Computed values

We ran HSE06 on Ba2CoNaN in P4/mmm and found that its volume is 25.0 Å³ per atom. We ran MACE-MPA-0 (machine-learned potential) on AgBiSb2Te4 in I4/mmm and found that its formation energy is -0.09 eV per atom.